DFT results

DFT (PBEsol) gives the (110) face of Cu2NiPd3 (P4/mmm) (6.2 Å thick layer) a γ_surf of 1.84 J/m2.
r²SCAN+rVV10 gives the (110) surface of Mo2RhNi (Pmmm) (4.4 Å film) a γ_surf of 2.76 J/m2.
DFT-LDA predicts that the (100) face of AlGaHf (P4/nmm) (5.8 Å thick layer) has a γ_surf of 1.95 J/m2.
DFT-LDA predicts that the (010) surface of Si3C2Ge (Cm) (9.3 Å film) (remark: doubtful: it includes the strain energy of another functional's geometry) has a γ_surf of 1.51 J/m2.
HSEsol predicts that the (010) face of ordered Cs0.4Li0.6At (C2/m) (7.2 Å thick layer) (remark: doubtful: it includes the strain energy of another functional's geometry) has a γ_surf of 0.14 J/m2.
PBEsol+SOC predicts that the (11-20) face of Co3Fe (R-3m) (3.7 Å thick layer) has a γ_surf of 2.81 J/m2.
HSE06 hybrid DFT gives the (11-20) surface of ZrTa3Al2C2 (P3m1) (6.2 Å film) (remark: doubtful: it includes the strain energy of another functional's geometry) a γ_surf of 2.76 J/m2.
r2SCAN meta-GGA gives the (100) face of PSiTa (P4/nmm) (10.2 Å thick layer) a γ_surf of 2.12 J/m2.